Calculated properties

## sodium pyrosilicate (C2, no. 5)
DFT-HSE06 results
calculated band gap: 5.20 eV

## gold(I) cyanide (P6mm, no. 183)
r2SCANh results
calculated band gap: 2.14 eV

## CrMnRbSe2 (P3m1, no. 156)
DFT-r2SCAN results
calculated band gap: 0.00 eV

## Sc2Hf5O13 (P1)
DFT-HSE06 results
calculated band gap: 6.06 eV